Calculated properties

Q: What does r²SCAN give for ZnPd2PtO6 (space group No. 65) (calculated at 300 K)?
A: The frequency below which heat is carried (50%) is 66 cm-1 and the frequency below which heat is carried (90%) is 257 cm-1.

Task: estimate the r²SCAN result for CuMg30AlO32 (space group P4/mmm) (at 300 K).
Answer: frequency below which heat is carried (50%) 70 cm-1 and frequency below which heat is carried (90%) 311 cm-1